DFT results

a-SiO2 (4.1 OH/nm²), C atom (in a molecule with no bond to the surface; bonded to 3 H and O; one of 3 alike) of intact adsorbed Si(nPr)(OMe)3, 0.69 nm⁻² coverage by r2SCAN+rVV10 (remark: one small patch, and a learned potential made the glass; the surface is metastable, as it has a lower form) -> bond length d(C-H) 1.09 Å, bond length d(C-O) 1.44 Å, height above the topmost non-hydrogen atom of the adsorbate-free surface 1.9 Å